First-principles data

When ordered Hg0.25Zn0.75S (P3m1) ((10-10)-plane biaxial strain: +1%) is calculated with Stillinger-Weber (force field), the ΔE vs. the undeformed cell is 1.504 meV atom⁻¹ and the average in-plane stress (σ_xx + σ_yy)/2 (tensile > 0) is 1.127 GPa.

We ran HSE06@PBE on CuPt-ordered GaP0.5As0.5 (R3m) (+3% axial strain in the [0001] direction) and found that its calculated smallest valence-to-conduction band gap at the same k-point is 1.184 eV. In experiments on GaP0.5As0.5 (alloy, F-43m), the smallest direct gap is 2.04 eV (polycrystal, 1e+17 carriers per cm³, 300 K, electroreflectance).

We ran DFT (PBE) on TbMn4Sb12 (terbium manganese antimonide) (Im-3) and found that its cell volume per atom is 23.8 Å³ per atom.

When LiNa2CuSe2 (lithium sodium copper selenide) (P-6m2) ((0001)-plane biaxial strain: +0.5%) is calculated with PW91, the cell volume per atom is 20.9 Å³ per atom.

We ran TPSS on ordered Na0.6Li0.4F (R-3m) (remark: doubtful: it includes the strain energy of another functional's geometry) and found that its heat of formation is -2.77 eV per atom.

We ran DFT (LDA) on AgBiO2 (C2/m) (+2.4% uniaxial strain along [001]) and found that its cell volume per atom is 17.6 Å³ per atom.

When Co4 P8 Si1 (I41/a) is calculated with DFT (PBE), the net magnetization is 0.00 μ_B/atom.

When SrCaO2 (Pnma) is calculated with MACE-MPA-0 (machine-learned potential), the heat of formation is -2.88 eV per atom.

We ran DFT (PBE) on ordered CuIn0.25Ga0.75O2 (P-3m1) and found that its cell volume per atom is 12.1 Å³ per atom.

We ran DFT (PBEsol) on SnNaTeSe (R3m) (at 8 GPa) and found that its lattice parameter a is 3.962 Å, its c lattice constant is 20.61 Å, its crystallographic density D_x is 6.191 g/cm³, its mean nearest-neighbour distance is 2.812 Å and its ⟨d_NN⟩ (Sn site, 6-fold coordination) is 2.849 Å.

We ran MACE-MPA-0 (machine-learned potential) on LN-type zinc metastannate and found that its relative energy E_rel (reference: R32 structure) is -18.06 meV atom⁻¹.

We ran DFT (PBEsol) on Mn2SnS4 (manganese tin sulfide) (Cmmm) ((001)-plane biaxial strain: -2.4%) and found that its longest S bond length in the first coordination shell is 2.560 Å and its out-of-plane strain normal to (001) is 1.373 %.

When ordered Ga0.5Al0.5N (P3m1) ((0001)-plane biaxial strain: +2.4%) is calculated with DFT (PBEsol), the static k value is 10.0.

When zinc-blende indium phosphide (F-43m) (-3% axial strain in the [110] direction) is calculated with PBE+D3(BJ), the ΔE vs. the undeformed cell is 6.399 meV atom⁻¹ and the uniaxial stress (tension positive) is -2.679 GPa.

When Cr3SnO8 (chromium tin oxide) (C2/m) is calculated with DFT (LDA) (remark: doubtful: the average over energy may be far from the value at the Fermi level itself, and can even change the other way), the spin polarization around the Fermi energy is 86.38 %.

When the Rh-Au-Pb compound RhAuPb4 (I422) (-1.6% axial strain in the [110] direction) is calculated with DFT (r2SCAN), the D(E) averaged from about 0.2 eV below to about 0.2 eV above E_F is 0.483 states/eV per atom.